{"formula": "InB2N3", "sg": "P63/mcm", "xc": "LDA", "remark": "without LO-TO splitting", "highest zone-center phonon [cm⁻¹]": 1193}
{"formula": "Pd3Al", "sg": "Pm-3m", "case": "on the lattice of Ni3Al", "xc": "GGA-PBEsol", "remark": "without LO-TO splitting", "highest zone-center phonon [cm⁻¹]": 429}
{"formula": "Na2Pt", "sg": "P63/mmc", "case": "+0.5% biaxial strain in the (10-10) plane", "xc": "LDA", "remark": "without LO-TO splitting", "highest zone-center phonon [cm⁻¹]": 244}
{"formula": "HfSSe", "case": "2D slab, +0.8% biaxial strain in its plane", "xc": "GGA-PBE", "remark": "without LO-TO splitting", "highest zone-center phonon [cm⁻¹]": 300}
{"formula": "L12 LaSn3", "sg": "Pm-3m", "case": "+2.25% uniaxial strain along [001]", "xc": "GGA-PBE", "remark": "without LO-TO splitting", "highest zone-center phonon [cm⁻¹]": 137}
{"formula": "LaHgAl3", "sg": "I4mm", "xc": "PET-MAD-S 1.6 (machine-learned potential)", "remark": "without LO-TO splitting", "highest zone-center phonon [cm⁻¹]": 336}
{"formula": "Pb3SnO", "sg": "Pm-3m", "xc": "MACE-MPA-0 (machine-learned potential)", "remark": "without LO-TO splitting", "highest zone-center phonon [cm⁻¹]": 85}
{"formula": "ordered InAs0.5Sb0.5", "sg": "P-4m2", "xc": "MACE-MPA-0 (machine-learned potential)", "remark": "without LO-TO splitting", "highest zone-center phonon [cm⁻¹]": 194}
{"formula": "HfNbO4", "sg": "Pmn21", "xc": "PET-OMat-S (machine-learned potential)", "remark": "without LO-TO splitting", "highest zone-center phonon [cm⁻¹]": 765}
{"formula": "Hg4Zn4S7Se", "sg": "P3m1", "xc": "Stillinger-Weber (force field)", "remark": "without LO-TO splitting", "highest zone-center phonon [cm⁻¹]": 448}
{"formula": "Pb3Si3N8", "sg": "Pm", "xc": "PET-OMat-S (machine-learned potential)", "remark": "without LO-TO splitting", "highest zone-center phonon [cm⁻¹]": 976}
{"formula": "K6SiTe", "sg": "Pmmm", "xc": "PET-MAD-S 1.6 (machine-learned potential)", "remark": "without LO-TO splitting", "highest zone-center phonon [cm⁻¹]": 158}